Q: What does r2SCAN+rVV10 give for a surface Mo atom (bonded to 10 Mo, and to Cl of the adsorbate; level with the adsorbate-free surface's top heavy atom; one of 4 alike) beside reacted AlCl3 (split into AlCl (on Mo) and 2 × Cl (on Mo)) on clean (110) surface of molybdenum (coverage 0.89 per nm²) (remark: other products may be lower)?
A: The smallest bond length d(Mo–Mo) is 2.60 Å, the Mo-Mo bond length (max) is 3.16 Å and the bond length between surface Mo and adsorbate Cl is 2.51 Å.